cubic perovskite O$_3$PbZr by MS2 => theoretical band-gap energy 2.43 eV
GeIr$_3$Si$_2$Ti$_3$ in P$\bar{6}$2m by GGA-PBE => formation energy -0.86 eV/atom
AuCuGe$_2$ in P$\bar{3}$m1, -1% biaxial strain parallel to (10$\bar{1}$0) by GGA-PBE => average volume per atom 17.8 Å³ per atom
ferroelectric NNaO$_2$ by r²SCAN => theoretical band-gap energy 2.78 eV [experiment: optical gap 3.14 eV (293 K)]
MoSeTe in P3m1, strained +3% in shear between [11$\bar{2}$0] and [0001] by LDA => E$_{strained}$ − E$_{unstrained}$ 1.157 meV per atom, σ$_{shear}$ 0.528 GPa
Ba$_3$SeTe$_2$ in P$\bar{6}$m2 by GGA-PBEsol => elastic constant C$_{13}$ 22.18 GPa, elastic constant C$_{33}$ 65.46 GPa, elastic constant C$_{44}$ 21.05 GPa
Bi$_3$Sb$_2$Te$_5$ in R$\bar{3}$m, under uniaxial strain of +1% in the [0001] direction by GGA-PBEsol => average volume per atom 31.2 Å³ per atom
ordered Sc$_{0.5}$Ga$_{0.5}$N in P3m1, pressurized to 5 GPa by GGA-PBEsol => average volume per atom 12.4 Å³ per atom